Computed values

crystal; symmetry; theory; ρ_calc [g/cm³]; cohesive energy [eV/atom]; density of states at the Fermi energy [per eV per atom]
RuTaO4; C2/m, monoclinic; DFT-r2SCAN; 8.53; 6.41; 0.142
Ta3Co8Ni; P4/mmm; DFT-r2SCAN; 12.53; 5.64; 0.472